First-principles data

- monoclinic Co2BiAsS2 (P21): HSE06 volume per atom 15.9 Å³/atom
- hexagonal CsPbGeO3F (P-6m2): SevenNet-0+D3(BJ) (machine-learned potential) volume per atom 21.4 Å³/atom
- trigonal Zr2SnSSe5 (P3m1): r2SCAN+D3(BJ) (remark: doubtful) volume per atom 25.3 Å³/atom
- tetragonal vanadium tantalum cobalt silicide (VTaCoSi2) (I-4m2): r²SCAN (remark: doubtful) volume per atom 15.3 Å³/atom